1. Ag7Au3Sn (space group P3m1): r2SCAN interband ε2 (0.5 eV) 144, interband ε2 (0.75 eV) 72, interband ε2 (1 eV) 44, interband ε2 (1.25 eV) 27, interband ε2 (1.5 eV) 20, interband ε2 (2 eV) 8.4
2. Mg6RhBi2 (space group P-62m): r2SCAN interband ε2 (0.5 eV) 41, interband ε2 (0.75 eV) 30, interband ε2 (1 eV) 16, interband ε2 (1.25 eV) 15, interband ε2 (1.5 eV) 17, interband ε2 (2 eV) 17
3. PdPt5Sn2 (space group Pbam): r2SCAN interband ε2 (3 eV) 18, interband ε2 (5 eV) 8.0
4. Ba2Au3AlSn4 (space group P-4m2): r2SCAN interband ε2 (0.5 eV) 55, interband ε2 (0.75 eV) 29, interband ε2 (1 eV) 19, interband ε2 (1.25 eV) 11, interband ε2 (1.5 eV) 15, interband ε2 (2 eV) 20
5. BaCoRuAs2 (space group I-4m2): r2SCAN interband ε2 (3 eV) 8.6, interband ε2 (5 eV) 7.7
6. SrCa2PdPt8 (space group R-3m): r2SCAN interband ε2 (0.5 eV) 76, interband ε2 (0.75 eV) 47, interband ε2 (1 eV) 44, interband ε2 (1.25 eV) 36, interband ε2 (1.5 eV) 36, interband ε2 (2 eV) 22
7. CoPtGe2 (space group Pmc2_1): r2SCAN interband ε2 (0.5 eV) 5.9, interband ε2 (0.75 eV) 12, interband ε2 (1 eV) 15, interband ε2 (1.25 eV) 20, interband ε2 (1.5 eV) 22, interband ε2 (2 eV) 26
8. Sc2RhPt (space group P4/mmm): r2SCAN interband ε2 (3 eV) 4.9, interband ε2 (5 eV) 14
9. LaMgRu (space group P-62m): r2SCAN interband ε2 (3 eV) 13, interband ε2 (5 eV) 6.8
10. Ta5VFe4 (space group P4/mmm): r2SCAN interband ε2 (0.5 eV) 84, interband ε2 (0.75 eV) 52, interband ε2 (1 eV) 40, interband ε2 (1.25 eV) 33, interband ε2 (1.5 eV) 28, interband ε2 (2 eV) 25
11. SrMg9Zn3 (space group C2/m): r2SCAN interband ε2 (0.5 eV) 140, interband ε2 (0.75 eV) 76, interband ε2 (1 eV) 57, interband ε2 (1.25 eV) 45, interband ε2 (1.5 eV) 32, interband ε2 (2 eV) 17
12. Y3Mg3Pd2Cu (space group P-62m): r2SCAN interband ε2 (3 eV) 8.9, interband ε2 (5 eV) 4.6
13. YCuSb2 (space group P4/nmm): r2SCAN interband ε2 (3 eV) 19, interband ε2 (5 eV) 8.4
14. Mg2ZrNb3N6 (space group C2/m): r2SCAN interband ε2 (3 eV) 10, interband ε2 (5 eV) 3.6
15. Y2B4C (space group Immm): r2SCAN interband ε2 (0.5 eV) 17, interband ε2 (0.75 eV) 19, interband ε2 (1 eV) 22, interband ε2 (1.25 eV) 19, interband ε2 (1.5 eV) 15, interband ε2 (2 eV) 10
16. SrInP (space group Pnma): r²SCAN+rVV10 interband ε2 (3 eV) 14, interband ε2 (5 eV) 7.8
17. Ca2LaZn4Si4 (space group Immm): r2SCAN interband ε2 (3 eV) 19, interband ε2 (5 eV) 8.1
18. Sc4In2CN (space group P-3m1): r2SCAN interband ε2 (0.5 eV) 44, interband ε2 (0.75 eV) 25, interband ε2 (1 eV) 21, interband ε2 (1.25 eV) 16, interband ε2 (1.5 eV) 14, interband ε2 (2 eV) 12
19. Co5Zn2SiB2 (space group P4/mbm): r2SCAN interband ε2 (0.5 eV) 55, interband ε2 (0.75 eV) 39, interband ε2 (1 eV) 31, interband ε2 (1.25 eV) 32, interband ε2 (1.5 eV) 27, interband ε2 (2 eV) 17
20. TaWIr6 (space group P4/mmm): r2SCAN interband ε2 (0.5 eV) 9.5, interband ε2 (0.75 eV) 24, interband ε2 (1 eV) 30, interband ε2 (1.25 eV) 41, interband ε2 (1.5 eV) 37, interband ε2 (2 eV) 39
21. La2Ir5Ga4 (space group Fmmm): r2SCAN interband ε2 (0.5 eV) 87, interband ε2 (0.75 eV) 69, interband ε2 (1 eV) 39, interband ε2 (1.25 eV) 28, interband ε2 (1.5 eV) 19, interband ε2 (2 eV) 13
22. ZrNi2Ge3 (space group I4/mmm): r2SCAN interband ε2 (3 eV) 18, interband ε2 (5 eV) 12
23. LaMgZn2 (space group P63/mmc): r2SCAN interband ε2 (0.5 eV) 28, interband ε2 (0.75 eV) 22, interband ε2 (1 eV) 38, interband ε2 (1.25 eV) 36, interband ε2 (1.5 eV) 36, interband ε2 (2 eV) 27
24. Mg2CuAg (space group P4/mmm): r2SCAN interband ε2 (3 eV) 4.2, interband ε2 (5 eV) 2.5